Calculations on Sc2Ni2Si in Immm with DFT-PBEsol yield a lowest Γ-point phonon frequency excluding acoustic modes (imaginary reported as negative) of 163.4 cm^-1. With MEAM (force field), we obtain for Ni5Pt2 in C2/m, monoclinic a lowest Γ-point phonon frequency excluding acoustic modes (imaginary reported as negative) of 111.0 cm^-1. With PET-OMat-S (machine-learned potential), we obtain for Co2ScTi in P4/mmm, tetragonal a lowest Γ-point phonon frequency excluding acoustic modes (imaginary reported as negative) of 140.6 cm^-1. Calculations on FeTi2 in I4/mmm, tetragonal with MACE-MPA-0 (machine-learned potential) yield a lowest Γ-point phonon frequency excluding acoustic modes (imaginary reported as negative) of 200.7 cm^-1. Calculations on Pd2SnY in P63/mmc, hexagonal with PET-MAD-S 1.6 (machine-learned potential) yield a lowest Γ-point phonon frequency excluding acoustic modes (imaginary reported as negative) of 61.17 cm^-1. With MACE-MPA-0 (machine-learned potential), we obtain for Co2Ga2Y in I4/mmm, tetragonal a lowest Γ-point phonon frequency excluding acoustic modes (imaginary reported as negative) of 88.96 cm^-1. Calculations on HfPd2Ag in P4/mmm with PET-OMat-S (machine-learned potential) yield a lowest Γ-point phonon frequency excluding acoustic modes (imaginary reported as negative) of 91.46 cm^-1. Calculations on ordered In0.5Al0.5P0.5Sb0.5 in Cc, monoclinic with PET-OMat-S (machine-learned potential) yield a lowest Γ-point phonon frequency excluding acoustic modes (imaginary reported as negative) of 58.65 cm^-1.